Computed values

formula & space group & case & theory & remark & result \\
\hline
ScZr$_8$ & I4/mmm & - & r2SCAN+SOC & doubtful: it includes the strain energy of another functional's geometry & formation enthalpy 0.05 eV/atom \\
NaSrGaF$_6$ & P312 & - & DFT-PBEsol & - & formation enthalpy -3.14 eV/atom \\
Mg3Ir2PdIn3 & - & (10-10) film, about 13 Å thick (on the ordered crystal's own axes), with Hg for the outermost In & DFT-r2SCAN & - & near-Fermi-level density of states (DOS, window half-width ≈ 0.2 eV) 0.428 states/eV per atom \\
TiAu$_8$ & I4/mmm & neutral Au-site vacancy (next to 10 Au and 2 Ti), calculated in a cell of 27 atoms & DFT-HSE06 & - & near-Fermi-level density of states (DOS, window half-width ≈ 0.4 eV) 0.500 states/eV per atom \\
Pd$_2$Ni$_6$N & - & (111) surface slab, thickness t ≈ 8 Å (ordered-cell indices) & DFT-HSE06 & - & near-Fermi-level density of states (DOS, window half-width ≈ 0.2 eV) 0.632 states/eV per atom \\
LaY2O4I & P4/mmm & - & DFT-r2SCAN & - & calculated VBM–CBM gap 2.48 eV \\
Ti$_2$RuNiGe$_2$(100) slab & Pmn2$_1$ & 7.6 Å thick film & HSE03 & doubtful: it includes the strain energy of another functional's geometry & E$_{surf}$ 2.17 J/m² \\
BaPb$_2$S$_3$ & P-3m1 & neutral Pb-site vacancy, relative to the pure elements, supercell of 24 atoms & DFT-HSE06 & doubtful: it includes the strain energy of another functional's geometry & defect formation energy 2.95 eV \\